[HSEsol] tetragonal spinel lithium zinc niobate: unit-cell edge length a = 6.026 Å, lattice constant c = 8.302 Å [lab value: a = 6.079, c = 8.401 Å (spinel-type, tetragonal, powder)]
[rVV10] zinc arsenide (Zn3As2) (P42/nmc): formation enthalpy = -0.12 eV atom⁻¹ [lab value: formation enthalpy -136 kJ/mol]
[HSE06+D3] hexagonal rhenium diboride (P63/mmc): bulk elastic modulus = 388 GPa [lab value: bulk modulus 334 GPa]
[MS2] bcc molybdenum: magnetic moment = 0.00 μ_B/atom